HSE06-D3(BJ)//r2SCAN+rVV10 with a CCSD(T) cluster correction run on α-cristobalite SiO2(101) with 4.9 NH2 per nm², etch step (*O)3Si(NH2) + HF(g) + NH3(g) → (*O)2SiF(NH2) + *OH + NH3(g) (HF breaking the Si-O back bond, with NH3 as the proton's relay), 1.63 nm² cell (remark: not checked against measurements; a better way to the gas may need less; the surface is metastable, as it has a lower form) finished: desorption energy of the gas-phase product = 0.32 eV
rev-vdW-DF2//r2SCAN+rVV10 run on Si(100)-(2×1), with one H on each dimer atom, reaction Si-H* + Ir(acac)3 → Si-Ir(acac)2* + Hacac (ligand exchange on a hydrogen-ended surface), 1.18 nm² cell (remark: not checked against measurements) finished: E_des of the gaseous product = 0.84 eV